Calculated properties

crystal  symmetry  case  functional  remark  result
211 MAX phase Zr2AlC(0001) surface  -  -  the study of adsorption in BEEF-vdW (on RPBE's structures)  -  Bayesian error estimate for the CO adsorption energy (BEEF-vdW) 0.28 eV
pseudobrookite-type CoTi2O5  -  -  r2SCAN+U+rVV10  -  highest magnetic moment on any atom 2.54 μ_B; saturation magnetisation μ_0M_s 0.00 T; lowest energy among non-FM spin configurations, referenced to FM -13 meV per magnetic atom
MgFeGaO4  Imma  -  r2SCAN+U  -  net magnetization 0.0 μB/atom
CeTh2B6C3  R-3m  -  r2SCAN  -  highest magnetic moment on any atom 0.71 μ_B; saturation magnetisation μ_0M_s 0.00 T; abs((N_↑ − N_↓)/(N_↑ + N_↓)) at EF 0.00 %; lowest energy among non-FM spin configurations, referenced to FM -10 meV per magnetic atom
V2SiO7  Pa-3  F(i) defect  r2SCAN  with the framework broken  binding energy (BE) of one additional F atom 0.06 eV
Fe6AlGe  P4/mmm  -  r2SCAN  -  V/N 11 Å3/atom
ZrBe8Sn7As16  I-4  (114) surface  r2SCAN  -  surface formation energy 0.9 J m-2
PdTl(10-10) surface  P6_3/mmc  -  r2SCAN  -  work function 3.8 eV